First-principles data

| Formula | Space group | Case | Theory | Remark | Result |
|---|---|---|---|---|---|
| CH on Al-terminated Ni2Al3(10-11) | - | - | r2SCAN+rVV10//rev-vdW-DF2 | the same calculation in rev-vdW-DF2 missed its lab check | formation energy (against CH4(g) and H2(g)) 0.00 eV |
| 4H-carborundum | - | nearest-neighbor Sc_Si–Si_C pair, 4H polytype, charge 0, spin 1/2, on the quasi-cubic site of C and the quasi-cubic site of Si, about C3v symmetry, nucleus: C with 3 Si at 1.82 to 1.86 Å and 1 Sc at 2.07 Å, 3.22 Å from the atom with the most spin, mean of 3 alike | PBEsol on HSE06 geometries | - | isotropic ¹³C hyperfine coupling a 5.84 MHz; axial ¹³C hyperfine coupling b (A∥ = a + 2b) 3.47 MHz; net spin on the atom (in its Voronoi cell) 0.035 electrons |
| Zr on the Hf sublattice at the (011) twin boundary of monoclinic HfO2 | - | charge 0e, solute coverage 1/1.13 nm⁻² | r2SCAN meta-GGA | not checked against measurements; the cut leaves faces that lie above the crystal's plain ones | Rice-Wang change in the work of separation per solute atom (negative if embrittling) (solute at its most stable site on either fracture surface) -0.13 eV; change in the work of separation per area (solute at its most stable site on either fracture surface) -0.02 J/m²; free-surface segregation energy from a substitutional site in bulk HfO2 (negative if bound) (solute at its most stable site on either fracture surface) -0.21 eV |
| NaTaO3 with the perovskite structure | - | coherently strained (111) film, biaxial ε_∥ = -2%, P21/c symmetry | r2SCAN+rVV10 | not checked against measurements | effective coordination number of Ta 6; largest displacement of Ta from its ideal site 0.00 Å; largest displacement of O from its ideal site 0.46 Å |
| O vacancy near the interface of m-ZrO2(001) on a-SiO2 | - | d = 0.8 Å from interface 2 into the monoclinic ZrO2 layer, site with 2 Zr nearest neighbours | HISS | one site in one model; shallow levels aren't counted | stable charge with the Fermi level at the VBM of monoclinic ZrO2 2 e; stable charge with the Fermi level at the CBM of monoclinic ZrO2 -1 e |
| zirconium disilicide | Cmcm, no. 63 | He diffusing interstitially, at the highest-energy transition state for diffusion along [001], He coordinated by 2 Zr and 4 Si | r2SCAN meta-GGA | rough, from a coarse k-mesh | relaxation volume 9.8 Å³ |
| TaAs | I41md | free-standing 2.93 nm thick (001) film, 20 atomic layers, unlike faces with the top one Ta-terminated, 300 K, current along the more conductive in-plane <100> axis | RPBE on rescaled r2SCAN geometries | not checked against measurements | ballistic conductance per width 8.12 G₀/nm; ballistic conductance per cross-sectional area 0.213 ×10¹⁵ S/m²; ratio to the bulk's ballistic conductance per area 5.26; ratio to the bulk's conductivity (at the same constant relaxation time) 3.81; share of the ballistic conductance in the majority spin channel 48 % |
| Si(100)-(2×1), with one F on each dimer atom | - | N atom (bonded to 2 C and Ti, and to Si of the surface) of intact adsorbed Ti(NMe2)4, coverage 0.85 per nm² | PBEsol ΔSCF on r2SCAN+rVV10 geometries | not checked against measurements; partly dissociated, with a bond stretched by over 18%; at best metastable, as a reacted form is lower | core-level N 1s binding-energy shift (relative to N bonded to 2 C and Ti in gaseous Ti(NMe2)4) 1.98 eV |
| hexagonal lanthanum(III) oxide | P-3m1, no. 164 | vanadium-on-La substitution, total magnetic moment 1 μB for q = +3 and 0 μB for q = +2 | HISS | the host also self-traps holes; such values missed their lab check | vertical photoionization energy (hole release from charge +3) 2.30 eV |
| planar-constrained hexagonal h-ZnO with 8.33% of the cations replaced by Cd | - | in-plane lattice fixed to that of wurtzite (0001) at 0% biaxial strain, one Zn44Cd4O48 special quasirandom structure | HSE06 on r2SCAN+rVV10 geometries | not checked against measurements | highest filled level relative to the wurtzite film's (aligned at the anions) 0.12 eV; lowest empty level relative to the wurtzite film's (aligned at the anions) 0.43 eV |
| C on O's site with added H near the interface of amorphous SiO2 on amorphous InGaZnO4 | - | 2.2 Å into the amorphous InGaZnO4 from interface 2 | HISS | one site in one model; shallow levels aren't counted; the passivant doesn't stay bonded at the defect; includes a wider rearrangement of the stack | stable charge with the Fermi level at the VBM of amorphous InGaZnO4 7 e; stable charge with the Fermi level at the CBM of amorphous InGaZnO4 -1 e |
| diffusion of the O interstitial or interstitialcy along the Σ3 (112)[1-10] symmetric tilt grain boundary in rock-salt TiN | - | - | RPBE | not checked against measurements | segregation energy from the same defect in bulk TiN (negative if bound) -5.16 eV |
| heavily doped AlP (F-43m) with 3.12% substitution of Al by Be ([Be] = 7.6×10²⁰ cm⁻³) | - | neutral dopants in a periodic supercell, undoped r2SCAN lattice parameters, without SOC | HSE06 on r2SCAN geometries | this method missed its lab check | optical effective mass of the holes 0.613 m_e; unscreened plasma energy 1.31 eV |
| surface reaction Si3H8_ad → SiH3SiHSiH3_ad + H_ad on Si-terminated NbSi2(10-12) in the presence of 9.1 coadsorbed Cl per nm² | - | slab area 1.53 × 10⁻¹⁴ cm² per cell | optB88-vdW//rev-vdW-DF2 | the same calculation in rev-vdW-DF2 missed its lab check on clean surfaces' barriers; the surface itself rearranges; the layer rearranges into a lower form than its reference; the layer rearranges into a higher form than its reference, and a lower one may exist; the layer has a lower arrangement that the search missed; the barrier may be too high, as the path starts above the reactants' lowest state; the search may have missed a lower arrangement of the layer; may include a further rebuilding of the surface | reverse activation barrier from the separately adsorbed products 2.16 eV |
| In-Ga-Zn oxide (amorphous, 3:1:1 metal atomic ratio) | - | O atom (bonded to 2 In, 1 Ga and 1 Zn; 3.55 Å from the defect) at an O vacancy (charge 0; the missing O was bonded to 3 In and 1 Zn; nearest metals In at 2.0 Å, In at 2.1 Å, Zn at 2.5 Å, In at 2.7 Å and Zn at 2.9 Å) | HSE06 on r2SCAN geometries | such values missed their lab check; a learned potential made the glass; it may ionize in a larger cell; the sign means little, as η is near 1 | quadrupole coupling C_Q of ¹⁷O -2.23 MHz |
| ditantalum silicide | I4/mcm, no. 140 | freestanding [110]-oriented nanowire, 0.84 nm in diameter,, 30 atoms/cell, cell formula Ta20Si10 | r2SCAN meta-GGA | this method missed its lab check on elements' work functions; partly reconstructed from the ideal cut; magnetic here, unlike the bulk, perhaps spuriously | work function 3.98 eV |